DFT results

r2SCAN predicts that an O atom (bonded to 2 In and 1 Ga; 2.95 Å from the defect) at an O vacancy (charge +2; the missing O was bonded to 1 In, 1 Ga and 2 Zn; nearest metals Ga at 2.4 Å, In at 2.5 Å, Zn at 2.5 Å, Zn at 2.8 Å and Ga at 3.2 Å) in amorphous InGaZnO4 of low density (5.53 g/cm³) (remark: not checked against measurements; a learned potential made the glass; without the cell's charged background, about 0.2 eV higher per unit of positive charge; with the core hole its sign may differ) has an initial-state O 1s core-level binding energy shift relative to the O average in the defect-free film of -0.24 eV and an O 1s binding energy shift in the initial-state approximation, relative to the same atom without the defect of 0.19 eV.